Computed values

Li2VF6 (P42/mnm) was studied in DFT (PBEsol), where its largest spin moment on one atom equals 0.956 μB.

Gd2O2Se (P-3m1, trigonal) (under uniaxial strain of -0.75% in the [0001] direction) was studied in SCAN, where its largest spin moment on one atom equals 6.838 μB.

Within PW91, a sheet of CdMnCl4 is found to have a largest spin moment on one atom of 4.656 μB.

Within r2SCAN meta-GGA, BaPbFe4O8 (Imm2) is found to have a largest spin moment on one atom of 3.840 μB.